Computed values

Q: What does r²SCAN give for stannite Cu2ZnGeSe4?
A: The gap slope with pressure is 47.6 meV/GPa, the computed gap slope with log volume is -3.24 eV, the computed least direct gap slope with log volume is -3.24 eV and the hydrostatic bulk modulus is 68.1 GPa.

Q: What does r2SCAN+U give for NiCoGeO4 (Imma)?
A: The gap slope with pressure is 18.8 meV/GPa, the computed gap slope with log volume is -3.79 eV, the computed least direct gap slope with log volume is -3.79 eV, the log moment slope with log volume is 0.04 and the hydrostatic bulk modulus is 202 GPa.

Q: What does r2SCAN+rVV10 give for Ba5As2OS (Cmc2_1)?
A: The gap slope with pressure is -26.3 meV/GPa, the computed gap slope with log volume is 0.83 eV, the computed least direct gap slope with log volume is 0.83 eV and the hydrostatic bulk modulus is 31.7 GPa.

Q: What does r2SCAN+rVV10 give for BiAuSnTe3 (P2_1/m)?
A: The gap slope with pressure is -56.7 meV/GPa, the computed gap slope with log volume is 1.70 eV and the hydrostatic bulk modulus is 30.1 GPa.

Q: What does r²SCAN give for Ca2Mg(BO3)2 (R-3m)?
A: The gap slope with pressure is 39.4 meV/GPa, the computed gap slope with log volume is -4.44 eV, the computed least direct gap slope with log volume is -4.44 eV and the hydrostatic bulk modulus is 113 GPa.

Task: estimate the r²SCAN result for Ag5VO4F2 (Amm2).
Answer: gap slope with pressure 16.3 meV/GPa, computed gap slope with log volume -1.06 eV, computed least direct gap slope with log volume -0.36 eV and hydrostatic bulk modulus 64.8 GPa

Q: What does r2SCAN+rVV10 give for C10H12S4 (P-1)?
A: The gap slope with pressure is -57.2 meV/GPa, the computed gap slope with log volume is 0.69 eV, the computed least direct gap slope with log volume is 0.68 eV and the hydrostatic bulk modulus is 12.1 GPa.

Task: estimate the r²SCAN result for K3LaSb2O6 (P-3m1).
Answer: gap slope with pressure 7.4 meV/GPa, computed gap slope with log volume -0.28 eV, computed least direct gap slope with log volume -0.06 eV and hydrostatic bulk modulus 37.8 GPa